DFT results

When gaseous Co(SiCl3)(CO)4⁻ (doublet, anion of: tetracarbonyl(trichlorosilyl)cobalt) is calculated with ωB97X-D3(BJ), the d(Co–Si) is 2.237 Å, the shortest central atom–ligand distance d(Co–C) is 1.779 Å, the longest center-to-ligand Co–C distance is 2.082 Å, the min ∠C-Co-C is 89 deg, the widest C–Co–C angle is 120 deg and the smallest angle between Co–C and Co–Si bonds at the same Co atom is 88 deg. When CoCl2 + SiH4 → Co(SiH3)Cl + HCl (silylation, gas phase) is calculated with ωB97X-D3(BJ), the Co-Si bond length in the first product (bond formed by the reaction) is 2.40 Å, the Mayer bond order of the new Co-Si bond in the first product is 0.96, the Hirshfeld charge of Co in the first product is 0.44 e, the r(H–Cl) for the bond formed in the second product is 1.28 Å and the H-Cl Mayer BO (bond formed, product 2) is 0.99. We ran ωB97X-D3(BJ) on gaseous Co(SiH3)(CO)⁺ (doublet, cation of: carbonyl(silyl)cobalt) and found that its d(Co–Si) is 2.165 Å, its d(Co–C) is 1.871 Å and its ∠C–Co–Si is 116 deg. When gaseous Co(SiH3)(CO)⁻ (doublet, anion of: carbonyl(silyl)cobalt) is calculated with ωB97X-D3(BJ), the d(Co–Si) is 2.406 Å, the d(Co–C) is 1.705 Å and the ∠C–Co–Si is 179 deg. When gaseous Co(SiH3)(CO)4 is calculated with PBE0-D3(BJ), the Co-L bond length (L bound through Si) is 2.325 Å, the Co-L bond length (L bound through C) is 1.769 Å, the intrinsic atomic orbital partial charge on the central cobalt is 0.58 e and the net atomic charge of the central cobalt atom by Bader partitioning is 0.28 e. When gaseous Co(SiCl3)(CO)3⁺ (doublet, cation of: tricarbonyl(trichlorosilyl)cobalt) is calculated with ωB97X-D3(BJ), the d(Co–Si) is 2.206 Å, the shortest central atom–ligand distance d(Co–C) is 1.883 Å, the longest center-to-ligand Co–C distance is 1.935 Å, the min ∠C-Co-C is 100 deg, the widest C–Co–C angle is 102 deg and the smallest angle between Co–C and Co–Si bonds at the same Co atom is 92 deg.